Computed values

compound & space group & functional & result \\
\hline
YLa & P$\bar{3}$m1 & PBEsol & c$_{44}$ 13.12 GPa; isotropically averaged Drude plasma energy 3.795 eV; ħω_p,ab 3.708 eV; bare c-axis plasma frequency ω$_p$,c 3.965 eV; ρ$_{0λ}$ averaged over transport directions 11.15 10⁻¹⁶ Ω m²; resistivity–mean free path product in the basal plane 12.08 10⁻¹⁶ Ω m² \\
Sr2AuSb & P4/mmm & PET-OMat-S (machine-learned potential) & modulus of rigidity (Hill average) 20.03 GPa; E$_{Hill}$ 50.61 GPa; E − E(Fm$\bar{3}$m) 73.04 meV atom⁻¹; Poisson's ratio ν$_H$ in the Hill approximation 0.264; longitudinal wave speed c$_L$ in a polycrystal 3.079 km/s; S-wave velocity of the polycrystalline material 1.745 km/s \\